Computed values

crystal & system & method & remark & result \\
\hline
gallium zinc oxide (amorphous, 5 Ga per 1 Zn) & O atom (bonded to 2 Ga and 2 Zn; to 2 Ga and 1 Zn without the defect; 2.62 Å from the defect) at an O vacancy holding two H (charge 0; as two H on metals; the missing O was bonded to 3 Ga; nearest metals Ga at 1.7 Å, Ga at 1.9 Å, Ga at 2.1 Å, Zn at 2.9 Å and Ga at 3.0 Å) & r²SCAN & such values missed their lab check; a learned potential made the glass & nuclear quadrupole coupling constant C_Q of ¹⁷O 2.27 MHz; electric field gradient asymmetry parameter 0.51 \\
reaction of WO(NH₂)₂Cl₂ with NH₃ to form WO(NH₂)₃Cl and HCl in the gas phase & - & ωB97M-V//ωB97X-D3(BJ) & this method missed its lab check on activation energies & ΔH‡ (298 K, singlet path, vs. separated reactants) 33.0 kJ/mol \\